{"formula": "Li2HgGeO4", "sg": "I-42m", "xc": "GGA-PBEsol", "largest coupling of a shear thickness vibration [%]": 10.6, "largest transverse coefficient e31,f of a clamped film [C/m²]": 0.91, "largest harvesting figure e31,f²/ε [GPa]": 7.5}
{"formula": "RbAg3Nb4O12", "sg": "Cm", "xc": "r²SCAN", "theoretical band gap [eV]": 2.51}